Computed values

compound	system	theory	remark	mean phonon-defect scattering rate (0.5 THz) [ns⁻¹]	mean phonon-defect scattering rate (1 THz) [ns⁻¹]	mean phonon-defect scattering rate (1.5 THz) [ns⁻¹]	mean phonon-defect scattering rate (2 THz) [ns⁻¹]	mean phonon-defect scattering rate (3 THz) [ns⁻¹]	mean phonon-defect scattering rate (4 THz) [ns⁻¹]
zinc-blende AlAs	point defect Si_{Al}, charge state +1, free-carrier scattering neglected, defect concentration 1 × 10²⁰ cm⁻³	r2SCAN + T-matrix and Boltzmann transport	this method missed its lab check on dopants that give free carriers; the defect's scattering is probably a little low	0.0016	0.029	0.19	1.2	16	18